First-principles data

1. lithium rhenium nitride (LiReN2) (space group P6_3/mmc, no. 194): r2SCAN net spin moment 0.00 Bohr magnetons per atom
2. nickel uranium oxide (Ni3UO6) (space group R-3, no. 148): r²SCAN+rVV10 net spin moment 0.00 Bohr magnetons per atom
3. magnesium dihydroxide (Mg(OH)2) (space group Pmc2_1, no. 26): r²SCAN+rVV10 computed band gap 4.73 eV
4. LiNiSnO4 (space group Imma): r2SCAN ρ_calc 5.38 g/cm^3, energy relative to the most stable decomposition products 41 meV per atom, E_coh per atom 4.63 eV/atom
5. ordered PtSe0.75S0.25 (space group P-42m, no. 111): HSE06 computed band gap 1.14 eV
6. lithium zinc manganese fluoride (Li2ZnMnF6) (space group R-3, no. 148): r²SCAN+U net spin moment 0.00 Bohr magnetons per atom
7. nickel rhodium telluride (Ni2RhTe2) (space group P2_1/m, no. 11): PBE enthalpy of formation -0.16 eV/atom
8. lithium iron cobalt silicide (LiFe3CoSi5) (space group Cm, no. 8): r2SCAN volume per atom 10.3 A^3/atom